Simulation summary

## Ca$_3$MgZn$_3$ in P2$_1$/m
r2SCAN meta-GGA results
volume: 27 Å³/atom

## Tl$_2$Mn$_2$CrS$_6$ in C2/m
r2SCAN meta-GGA results
volume: 22 Å³/atom

## CsLuW$_2$O$_8$ in P2/c
r2SCAN meta-GGA results
quadrupole coupling size (Lu): 641 MHz
highest NQR line (Lu): 132 MHz
field gradient Vzz (W): -37.9 ×10²¹ V/m²
field gradient's asymmetry (W): 0.14

## ordered SnSe$_{0.5}$S$_{1.5}$ in Cm
HSE06 hybrid DFT results
computed least direct gap: 2.00 eV
computed band gap with spin-orbit coupling: 1.79 eV
computed least direct gap with spin-orbit coupling: 1.95 eV